Calculated properties

- O vacancy with added H near the interface of La-doped HfO2/SiO2 on Si(001), 0.2 Å into the amorphous HfO2 from interface 2, the first interface of SiO2 with HfO2: DFT-HSE06 (remark: one site in one model; the passivant doesn't stay bonded at the defect; includes a wider rearrangement of the stack; its depth differs with its charge; this method missed its lab check) thermodynamic charge-state transition energy (+3/+1) from the top of the silicon valence band 0.61 eV
- Si vacancy with added 2 H near the interface of SiO2 on Si(001) (model 3), depth in Si = 3.4 Å, relative to interface 1: HISS (remark: one site in one model; one charge is only metastable; the same calculation in HSE06 missed its lab check) thermodynamic charge-state transition energy (-1/-2) from the top of the silicon valence band 1.60 eV
- N vacancy with added 2 H near the interface of Si3N4 on Si(001), depth in Si = 0.1 Å, relative to interface 1: DFT-r2SCAN (remark: one site in one model; the same calculation in HSE06 missed its lab check) thermodynamic charge-state transition energy (+1/0) from the top of the silicon valence band 0.22 eV
- regular bond between two silicon atoms near the Si(001)/Si₄O₅N₂ interface, 1.0 Å into the Si from interface 1, at a site bonded to 1 O + 3 Si: HISS (remark: one site in one model; one charge is only metastable; the same calculation in HSE06 missed its lab check) thermodynamic charge-state transition energy (+2/0) from the top of the silicon valence band -0.54 eV
- near-interface V_O in a Hf₀.₅Zr₀.₅O₂/SiO₂/Si(001) heterostructure, 2.8 Å into the amorphous Hf0.5Zr0.5O2 from interface 3, the second interface of SiO2 with Hf0.5Zr0.5O2, at a site bonded to 1 Hf + 3 Zr: DFT-HSE06 (remark: one site in one model; the defect moves or rebonds away from this site; a lower structure may be missing; this method missed its lab check) thermodynamic charge-state transition energy (+2/0) from the top of the silicon valence band 0.70 eV, E_CBM(Si) − ε(+2/0) 0.42 eV, +2/0 CTL referenced to the VBM of amorphous Hf₀.₅Zr₀.₅O₂ 3.95 eV, energy from the +2/0 transition level up to the amorphous Hf₀.₅Zr₀.₅O₂ CBM 1.36 eV, +2/0 CTL referenced to the VBM of amorphous SiO₂ 4.56 eV, energy from the +2/0 transition level up to the amorphous SiO₂ CBM 2.91 eV
- an O vacancy with added F near the interface of HfO2 on Si(001), 0.3 Å into the amorphous HfO2 from interface 1, the upper (001) face of Si against HfO2: DFT-r2SCAN (remark: one site in one model; one charge is only metastable; the same calculation in HSE06 missed its lab check) thermodynamic charge-state transition energy (+1/0) from the top of the silicon valence band 1.25 eV, thermodynamic charge-state transition energy (+1/-1) from the top of the silicon valence band 0.88 eV
- interstitial H near the interface of Al2O3 on Si(001), 1.5 Å into the amorphous Al2O3 from interface 2, the lower (001) face of Si against Al2O3, bonded to 1 O at charge +1, bonded to 1 Si at charge -1: HISS (remark: one site in one model; its depth differs with its charge; the same calculation in HSE06 missed its lab check) thermodynamic charge-state transition energy (+1/-1) from the top of the silicon valence band 1.10 eV
- V_N defect in the interface region of Si₂N₂O on Si(001), interface 2, depth 4.6 Å into a-Si₂N₂O, 3 silicon neighbors: DFT-HSE06 (remark: one site in one model; a metastable level; this method missed its lab check) thermodynamic charge-state transition energy (0/-1) from the top of the silicon valence band 0.83 eV, E_CBM(Si) − ε(0/-1) 0.29 eV, 0/-1 CTL referenced to the VBM of amorphous Si₂N₂O 2.45 eV, energy from the 0/-1 transition level up to the amorphous Si₂N₂O CBM 2.55 eV